Simulation summary

1. Pb2ZrTiO6 in I4mm, interstitial Pb: the study of a defect in DD-RSH-CAM (with r2SCAN's lattice and size correction) defect's donor level by DD-RSH-CAM, below the conduction-band bottom 0.49 eV, defect's deepest level by DD-RSH-CAM, from the nearer band edge 1.90 eV
2. Bi16O25 in I-42m: r2SCAN formation energy -1.22 eV per atom
3. ordered Mg0.5Zn0.5Se in Pmn2_1: HSE06 calculated least direct gap 2.98 eV
4. VFeCoGa in F-43m: r2SCAN formation energy -0.24 eV per atom
5. Sr4Te3 in R-3m: vdW-DF3-opt2 magnetic moment 0.00 μB per atom
6. Nb14S5 in Pnma, (1 0 0) face: r2SCAN (remark: on (100), next to Nb) barrier to splitting adsorbed H2O in r2SCAN 0.19 eV, energy of H2O's fragments side by side in r2SCAN -3.38 eV, transition-state energy for splitting H2O in r2SCAN -0.696 eV
7. Cu4CdGe2S7 in Cc: r2SCAN magnetic moment 0.00 μB per atom
8. Gd16Bi15AlO48 in R3: HSE06 calculated band gap with spin-orbit coupling 3.55 eV